DFT results

Co2MnF6 (space group Cm) was studied in r2SCAN+U, where its net magnetic moment μ equals 0.56 μB/atom.
orthorhombic CrPdAu3 (space group Cmcm, #63) was studied in r2SCAN meta-GGA, where its net magnetic moment μ equals 0.00 μB/atom.